Compound & Case & Functional & Remark & Result \\
\hline
W_Si in tetragonal MoSi$_{2}$(110) (Mo/Si termination, site depth 4.5 Å) & - & RPBE on rescaled rev-vdW-DF2 geometries & the same calculation in rev-vdW-DF2 missed its lab check on pure metals & substitution energy E$_{sub}$ (W on the Si site, elemental solid reference states) 3.18 eV \\
substitutional Ta at a lattice site 2.3 Å below the stepped Ru(10$\bar{1}$5) surface & - & BEEF-vdW on rescaled rev-vdW-DF2 geometries & the same calculation in rev-vdW-DF2 missed its lab check on pure metals & substitution energy E$_{sub}$ (Ta on the Ru site, elemental solid reference states) -1.19 eV; segregation energy relative to the equivalent site 3.9 Å below the surface (negative if this site is favored) -0.28 eV \\
Ti in place of one Ir atom 3.5 Å below the Si-terminated IrSi(011) surface & axes b < a < c & r2SCAN+rVV10 on rescaled rev-vdW-DF2 geometries & the same calculation in rev-vdW-DF2 missed its lab check on pure metals & substitution energy E$_{sub}$ (Ti on the Ir site, elemental solid reference states) -0.09 eV \\
Cu incorporated at one Si lattice site in the surface plane of NiSi(111) with mixed Ni–Si termination & unit cell with b < a < c & r2SCAN+rVV10 on rescaled rev-vdW-DF2 geometries & the same calculation in rev-vdW-DF2 missed its lab check on pure metals & substitution energy E$_{sub}$ (Cu on the Si site, elemental solid reference states) 0.96 eV; segregation energy relative to the equivalent site 4.9 Å below the surface (negative if this site is favored) -0.32 eV \\
substitutional Ni impurity at a lattice site 4.4 Å beneath the (110) surface of Mo & - & BEEF-vdW on rescaled rev-vdW-DF2 geometries & the same calculation in rev-vdW-DF2 missed its lab check on pure metals & substitutional formation energy referenced to ferromagnetic solid Ni and to solid Mo 0.84 eV \\
C54-TiSi$_{2}$(111) slab with one I atom substituted at the Ti site 4.7 Å below its Si-terminated surface & crystal axes a, b, c in order of increasing length & r2SCAN+rVV10 on rescaled rev-vdW-DF2 geometries & the same calculation in rev-vdW-DF2 missed its lab check on pure metals; the clean surface is partly reconstructed & substitution energy ΔE$_{sub}$ (I source: HI gas minus 0.5 H$_{2}$, Ti sink: solid Ti) 7.18 eV \\
Cu_Co defect 1.9 Å beneath the Co/Si-terminated (110) surface of CoSi$_{2}$ & - & rev-vdW-DF2 & this method missed its lab check on pure metals & formation energy of substitutional Cu on the Co site, referenced to solid Cu and ferromagnetic solid Co 1.32 eV; segregation energy relative to the equivalent site 3.8 Å below the surface (negative if this site is favored) -0.10 eV \\
substitutional Mo impurity at a lattice site 5.4 Å beneath the (100) surface of Cu & - & RPBE on rescaled rev-vdW-DF2 geometries & the same calculation in rev-vdW-DF2 missed its lab check on pure metals & substitution energy E$_{sub}$ (Mo on the Cu site, elemental solid reference states) 1.69 eV \\